{"formula": "rubidium strontium ruthenium oxide (RbSr2RuO5)", "sg": "#71", "xc": "r2SCAN shifted to the HSE06 gap", "lowest photon energy with direct absorption coefficient α_dir ≥ 1 μm⁻¹ [eV]": 2.87, "computed energy difference ΔE (absorption onset minus band gap) [eV]": 0.17, "lowest photon energy with direct absorption coefficient α_dir ≥ 10 μm⁻¹ [eV]": 2.93, "coefficient of direct absorption for 589 nm light [per μm]": 0.00, "photovoltaic efficiency limit of a 0.5 μm film from direct optical transitions [%]": 5.8}
{"formula": "LiAl(CN2)2", "sg": "#60", "xc": "r2SCAN shifted to the HSE06 gap", "lowest photon energy with direct absorption coefficient α_dir ≥ 1 μm⁻¹ [eV]": 5.33, "computed energy difference ΔE (absorption onset minus band gap) [eV]": 0.49, "lowest photon energy with direct absorption coefficient α_dir ≥ 10 μm⁻¹ [eV]": 6.04, "coefficient of direct absorption for 589 nm light [per μm]": 0.00, "photovoltaic efficiency limit of a 0.5 μm film from direct optical transitions [%]": 0.0}
{"formula": "ordered Ba0.75Sr0.25S", "sg": "#65", "xc": "r2SCAN+rVV10 shifted to the HSE06 gap", "lowest photon energy with direct absorption coefficient α_dir ≥ 1 μm⁻¹ [eV]": 3.26, "computed energy difference ΔE (absorption onset minus band gap) [eV]": 0.13, "lowest photon energy with direct absorption coefficient α_dir ≥ 10 μm⁻¹ [eV]": 3.63, "coefficient of direct absorption for 589 nm light [per μm]": 0.00, "photovoltaic efficiency limit of a 0.5 μm film from direct optical transitions [%]": 2.5}
{"formula": "C20H24N2O6S2", "sg": "P-1", "xc": "r2SCAN+rVV10 shifted to the HSE06 gap", "lowest photon energy with direct absorption coefficient α_dir ≥ 1 μm⁻¹ [eV]": 5.10, "computed energy difference ΔE (absorption onset minus band gap) [eV]": 0.24, "lowest photon energy with direct absorption coefficient α_dir ≥ 10 μm⁻¹ [eV]": 5.20, "coefficient of direct absorption for 589 nm light [per μm]": 0.00, "photovoltaic efficiency limit of a 0.5 μm film from direct optical transitions [%]": 0.0}
{"formula": "yttrium bromide (YBr3)", "sg": "#148", "xc": "r2SCAN+rVV10 shifted to the HSE06 gap", "lowest photon energy with direct absorption coefficient α_dir ≥ 1 μm⁻¹ [eV]": 5.23, "computed energy difference ΔE (absorption onset minus band gap) [eV]": 0.27, "lowest photon energy with direct absorption coefficient α_dir ≥ 10 μm⁻¹ [eV]": 5.38, "coefficient of direct absorption for 589 nm light [per μm]": 0.00, "photovoltaic efficiency limit of a 0.5 μm film from direct optical transitions [%]": 0.0}
{"formula": "LiTl2IrCl6", "sg": "P-3m1", "xc": "r2SCAN+rVV10 shifted to the HSE06 gap", "lowest photon energy with direct absorption coefficient α_dir ≥ 1 μm⁻¹ [eV]": 3.48, "computed energy difference ΔE (absorption onset minus band gap) [eV]": 0.24, "lowest photon energy with direct absorption coefficient α_dir ≥ 10 μm⁻¹ [eV]": 5.26, "coefficient of direct absorption for 589 nm light [per μm]": 0.00, "photovoltaic efficiency limit of a 0.5 μm film from direct optical transitions [%]": 1.3}
{"formula": "sodium cobalt fluoride (NaCoF4)", "sg": "#14", "xc": "r2SCAN+U shifted to the HSE06 gap", "lowest photon energy with direct absorption coefficient α_dir ≥ 1 μm⁻¹ [eV]": 4.44, "computed energy difference ΔE (absorption onset minus band gap) [eV]": 0.01, "lowest photon energy with direct absorption coefficient α_dir ≥ 10 μm⁻¹ [eV]": 4.50, "coefficient of direct absorption for 589 nm light [per μm]": 0.00, "photovoltaic efficiency limit of a 0.5 μm film from direct optical transitions [%]": 0.0}
{"formula": "LiMn(AsO4)(CO3)", "sg": "#4", "xc": "r2SCAN+U shifted to the HSE06 gap", "lowest photon energy with direct absorption coefficient α_dir ≥ 1 μm⁻¹ [eV]": 3.40, "computed energy difference ΔE (absorption onset minus band gap) [eV]": 0.08, "lowest photon energy with direct absorption coefficient α_dir ≥ 10 μm⁻¹ [eV]": 3.72, "coefficient of direct absorption for 589 nm light [per μm]": 0.00, "photovoltaic efficiency limit of a 0.5 μm film from direct optical transitions [%]": 1.6}
{"formula": "RbBa3SbO6", "sg": "#167", "xc": "r2SCAN shifted to the HSE06 gap", "lowest photon energy with direct absorption coefficient α_dir ≥ 1 μm⁻¹ [eV]": 4.48, "computed energy difference ΔE (absorption onset minus band gap) [eV]": 0.21, "lowest photon energy with direct absorption coefficient α_dir ≥ 10 μm⁻¹ [eV]": 5.39, "coefficient of direct absorption for 589 nm light [per μm]": 0.00, "photovoltaic efficiency limit of a 0.5 μm film from direct optical transitions [%]": 0.0}
{"formula": "C16H22F4I2N2", "sg": "#2", "xc": "r2SCAN+rVV10 shifted to the HSE06 gap", "lowest photon energy with direct absorption coefficient α_dir ≥ 1 μm⁻¹ [eV]": 4.84, "computed energy difference ΔE (absorption onset minus band gap) [eV]": 0.12, "lowest photon energy with direct absorption coefficient α_dir ≥ 10 μm⁻¹ [eV]": 4.90, "coefficient of direct absorption for 589 nm light [per μm]": 0.00, "photovoltaic efficiency limit of a 0.5 μm film from direct optical transitions [%]": 0.0}
{"formula": "lithium chromium oxide (Li5CrO4)", "sg": "#10", "xc": "r2SCAN+U shifted to the HSE06 gap", "lowest photon energy with direct absorption coefficient α_dir ≥ 1 μm⁻¹ [eV]": 4.89, "computed energy difference ΔE (absorption onset minus band gap) [eV]": 0.01, "lowest photon energy with direct absorption coefficient α_dir ≥ 10 μm⁻¹ [eV]": 5.99, "coefficient of direct absorption for 589 nm light [per μm]": 0.00, "photovoltaic efficiency limit of a 0.5 μm film from direct optical transitions [%]": 0.0}
{"formula": "K4SiS4", "sg": "P42/nmc", "xc": "r2SCAN+rVV10 shifted to the HSE06 gap", "lowest photon energy with direct absorption coefficient α_dir ≥ 1 μm⁻¹ [eV]": 4.50, "computed energy difference ΔE (absorption onset minus band gap) [eV]": 0.45, "lowest photon energy with direct absorption coefficient α_dir ≥ 10 μm⁻¹ [eV]": 4.99, "coefficient of direct absorption for 589 nm light [per μm]": 0.00, "photovoltaic efficiency limit of a 0.5 μm film from direct optical transitions [%]": 0.0}
{"formula": "C4H6N2O", "sg": "#15", "xc": "r2SCAN+rVV10 shifted to the HSE06 gap", "lowest photon energy with direct absorption coefficient α_dir ≥ 1 μm⁻¹ [eV]": 5.87, "computed energy difference ΔE (absorption onset minus band gap) [eV]": 0.11, "lowest photon energy with direct absorption coefficient α_dir ≥ 10 μm⁻¹ [eV]": 5.95, "coefficient of direct absorption for 589 nm light [per μm]": 0.00, "photovoltaic efficiency limit of a 0.5 μm film from direct optical transitions [%]": 0.0}
{"formula": "C15H10N2OS", "sg": "P-1", "xc": "r2SCAN+rVV10 shifted to the HSE06 gap", "lowest photon energy with direct absorption coefficient α_dir ≥ 1 μm⁻¹ [eV]": 3.08, "computed energy difference ΔE (absorption onset minus band gap) [eV]": 0.01, "lowest photon energy with direct absorption coefficient α_dir ≥ 10 μm⁻¹ [eV]": 3.17, "coefficient of direct absorption for 589 nm light [per μm]": 0.00, "photovoltaic efficiency limit of a 0.5 μm film from direct optical transitions [%]": 3.6}
{"formula": "C10H10N4", "sg": "#18", "xc": "r2SCAN+rVV10 shifted to the HSE06 gap", "lowest photon energy with direct absorption coefficient α_dir ≥ 1 μm⁻¹ [eV]": 4.13, "computed energy difference ΔE (absorption onset minus band gap) [eV]": 0.27, "lowest photon energy with direct absorption coefficient α_dir ≥ 10 μm⁻¹ [eV]": 4.68, "coefficient of direct absorption for 589 nm light [per μm]": 0.00, "photovoltaic efficiency limit of a 0.5 μm film from direct optical transitions [%]": 0.0}
{"formula": "C2H2CdIN3S", "sg": "#60", "xc": "r2SCAN+rVV10 shifted to the HSE06 gap", "lowest photon energy with direct absorption coefficient α_dir ≥ 1 μm⁻¹ [eV]": 4.46, "computed energy difference ΔE (absorption onset minus band gap) [eV]": 0.02, "lowest photon energy with direct absorption coefficient α_dir ≥ 10 μm⁻¹ [eV]": 4.53, "coefficient of direct absorption for 589 nm light [per μm]": 0.00, "photovoltaic efficiency limit of a 0.5 μm film from direct optical transitions [%]": 0.0}
{"formula": "Zn2GeF8", "sg": "#12", "xc": "r2SCAN shifted to the HSE06 gap", "lowest photon energy with direct absorption coefficient α_dir ≥ 1 μm⁻¹ [eV]": 7.31, "computed energy difference ΔE (absorption onset minus band gap) [eV]": 0.93, "lowest photon energy with direct absorption coefficient α_dir ≥ 10 μm⁻¹ [eV]": 8.08, "coefficient of direct absorption for 589 nm light [per μm]": 0.00, "photovoltaic efficiency limit of a 0.5 μm film from direct optical transitions [%]": 0.0}
{"formula": "V3SbO9", "sg": "#9", "xc": "r2SCAN shifted to the HSE06 gap", "lowest photon energy with direct absorption coefficient α_dir ≥ 1 μm⁻¹ [eV]": 3.05, "computed energy difference ΔE (absorption onset minus band gap) [eV]": 0.05, "lowest photon energy with direct absorption coefficient α_dir ≥ 10 μm⁻¹ [eV]": 3.23, "coefficient of direct absorption for 589 nm light [per μm]": 0.00, "photovoltaic efficiency limit of a 0.5 μm film from direct optical transitions [%]": 3.9}
{"formula": "Si2H2S3", "sg": "#114", "xc": "r2SCAN+rVV10 shifted to the HSE06 gap", "lowest photon energy with direct absorption coefficient α_dir ≥ 1 μm⁻¹ [eV]": 4.60, "computed energy difference ΔE (absorption onset minus band gap) [eV]": 0.36, "lowest photon energy with direct absorption coefficient α_dir ≥ 10 μm⁻¹ [eV]": 4.80, "coefficient of direct absorption for 589 nm light [per μm]": 0.00, "photovoltaic efficiency limit of a 0.5 μm film from direct optical transitions [%]": 0.0}
{"formula": "ZnSO4·4H2O", "sg": "#14", "xc": "r2SCAN+rVV10 shifted to the HSE06 gap", "lowest photon energy with direct absorption coefficient α_dir ≥ 1 μm⁻¹ [eV]": 7.75, "computed energy difference ΔE (absorption onset minus band gap) [eV]": 0.83, "lowest photon energy with direct absorption coefficient α_dir ≥ 10 μm⁻¹ [eV]": 8.96, "coefficient of direct absorption for 589 nm light [per μm]": 0.00, "photovoltaic efficiency limit of a 0.5 μm film from direct optical transitions [%]": 0.0}
{"formula": "Gd3Si2O8Br", "sg": "#46", "xc": "r2SCAN shifted to the HSE06 gap", "lowest photon energy with direct absorption coefficient α_dir ≥ 1 μm⁻¹ [eV]": 6.06, "computed energy difference ΔE (absorption onset minus band gap) [eV]": 0.41, "lowest photon energy with direct absorption coefficient α_dir ≥ 10 μm⁻¹ [eV]": 6.93, "coefficient of direct absorption for 589 nm light [per μm]": 0.00, "photovoltaic efficiency limit of a 0.5 μm film from direct optical transitions [%]": 0.0}
{"formula": "C4H3N3", "sg": "#7", "xc": "r2SCAN+rVV10 shifted to the HSE06 gap", "lowest photon energy with direct absorption coefficient α_dir ≥ 1 μm⁻¹ [eV]": 5.54, "computed energy difference ΔE (absorption onset minus band gap) [eV]": 0.13, "lowest photon energy with direct absorption coefficient α_dir ≥ 10 μm⁻¹ [eV]": 5.54, "coefficient of direct absorption for 589 nm light [per μm]": 0.00, "photovoltaic efficiency limit of a 0.5 μm film from direct optical transitions [%]": 0.0}
{"formula": "NaLi2AsS4", "sg": "#31", "xc": "r2SCAN shifted to the HSE06 gap", "lowest photon energy with direct absorption coefficient α_dir ≥ 1 μm⁻¹ [eV]": 3.70, "computed energy difference ΔE (absorption onset minus band gap) [eV]": 0.34, "lowest photon energy with direct absorption coefficient α_dir ≥ 10 μm⁻¹ [eV]": 4.04, "coefficient of direct absorption for 589 nm light [per μm]": 0.00, "photovoltaic efficiency limit of a 0.5 μm film from direct optical transitions [%]": 0.6}
{"formula": "C14H10Cl2O2", "sg": "#2", "xc": "r2SCAN+rVV10 shifted to the HSE06 gap", "lowest photon energy with direct absorption coefficient α_dir ≥ 1 μm⁻¹ [eV]": 4.51, "computed energy difference ΔE (absorption onset minus band gap) [eV]": 0.02, "lowest photon energy with direct absorption coefficient α_dir ≥ 10 μm⁻¹ [eV]": 4.75, "coefficient of direct absorption for 589 nm light [per μm]": 0.00, "photovoltaic efficiency limit of a 0.5 μm film from direct optical transitions [%]": 0.0}
{"formula": "cesium lithium rhenium chloride (CsLiReCl6)", "sg": "#149", "xc": "r2SCAN+rVV10 shifted to the HSE06 gap", "lowest photon energy with direct absorption coefficient α_dir ≥ 1 μm⁻¹ [eV]": 3.22, "computed energy difference ΔE (absorption onset minus band gap) [eV]": 0.09, "lowest photon energy with direct absorption coefficient α_dir ≥ 10 μm⁻¹ [eV]": 4.63, "coefficient of direct absorption for 589 nm light [per μm]": 0.00, "photovoltaic efficiency limit of a 0.5 μm film from direct optical transitions [%]": 1.6}
{"formula": "thallium silver bismuth fluoride (Tl2AgBiF6)", "sg": "#12", "xc": "r2SCAN shifted to the HSE06 gap", "lowest photon energy with direct absorption coefficient α_dir ≥ 1 μm⁻¹ [eV]": 3.97, "computed energy difference ΔE (absorption onset minus band gap) [eV]": 0.27, "lowest photon energy with direct absorption coefficient α_dir ≥ 10 μm⁻¹ [eV]": 5.11, "coefficient of direct absorption for 589 nm light [per μm]": 0.00, "photovoltaic efficiency limit of a 0.5 μm film from direct optical transitions [%]": 0.1}
{"formula": "CHCuN7", "sg": "#19", "xc": "r2SCAN+rVV10 shifted to the HSE06 gap", "lowest photon energy with direct absorption coefficient α_dir ≥ 1 μm⁻¹ [eV]": 3.28, "computed energy difference ΔE (absorption onset minus band gap) [eV]": 0.12, "lowest photon energy with direct absorption coefficient α_dir ≥ 10 μm⁻¹ [eV]": 3.28, "coefficient of direct absorption for 589 nm light [per μm]": 0.00, "photovoltaic efficiency limit of a 0.5 μm film from direct optical transitions [%]": 2.3}
{"formula": "rubidium yttrium iron bromide (RbYFeBr6)", "sg": "#5", "xc": "r2SCAN+U+rVV10 shifted to the HSE06 gap", "lowest photon energy with direct absorption coefficient α_dir ≥ 1 μm⁻¹ [eV]": 4.24, "computed energy difference ΔE (absorption onset minus band gap) [eV]": 0.41, "lowest photon energy with direct absorption coefficient α_dir ≥ 10 μm⁻¹ [eV]": 5.09, "coefficient of direct absorption for 589 nm light [per μm]": 0.00, "photovoltaic efficiency limit of a 0.5 μm film from direct optical transitions [%]": 0.0}
{"formula": "rhombohedral BaTiO3", "sg": "R3m", "xc": "r2SCAN shifted to the HSE06 gap", "lowest photon energy with direct absorption coefficient α_dir ≥ 1 μm⁻¹ [eV]": 4.33, "computed energy difference ΔE (absorption onset minus band gap) [eV]": 0.37, "lowest photon energy with direct absorption coefficient α_dir ≥ 10 μm⁻¹ [eV]": 4.52, "coefficient of direct absorption for 589 nm light [per μm]": 0.00, "photovoltaic efficiency limit of a 0.5 μm film from direct optical transitions [%]": 0.0}
{"formula": "GaAsO3", "sg": "#54", "xc": "r2SCAN shifted to the HSE06 gap", "lowest photon energy with direct absorption coefficient α_dir ≥ 1 μm⁻¹ [eV]": 4.02, "computed energy difference ΔE (absorption onset minus band gap) [eV]": 0.77, "lowest photon energy with direct absorption coefficient α_dir ≥ 10 μm⁻¹ [eV]": 5.12, "coefficient of direct absorption for 589 nm light [per μm]": 0.00, "photovoltaic efficiency limit of a 0.5 μm film from direct optical transitions [%]": 0.1}
{"formula": "thallium calcium iron chloride (TlCaFeCl5)", "sg": "#15", "xc": "r2SCAN+U+rVV10 shifted to the HSE06 gap", "lowest photon energy with direct absorption coefficient α_dir ≥ 1 μm⁻¹ [eV]": 4.07, "computed energy difference ΔE (absorption onset minus band gap) [eV]": 0.39, "lowest photon energy with direct absorption coefficient α_dir ≥ 10 μm⁻¹ [eV]": 5.81, "coefficient of direct absorption for 589 nm light [per μm]": 0.00, "photovoltaic efficiency limit of a 0.5 μm film from direct optical transitions [%]": 0.0}
{"formula": "C8H12ClN3O3S", "sg": "#4", "xc": "r2SCAN+rVV10 shifted to the HSE06 gap", "lowest photon energy with direct absorption coefficient α_dir ≥ 1 μm⁻¹ [eV]": 4.01, "computed energy difference ΔE (absorption onset minus band gap) [eV]": 0.02, "lowest photon energy with direct absorption coefficient α_dir ≥ 10 μm⁻¹ [eV]": 4.57, "coefficient of direct absorption for 589 nm light [per μm]": 0.00, "photovoltaic efficiency limit of a 0.5 μm film from direct optical transitions [%]": 0.0}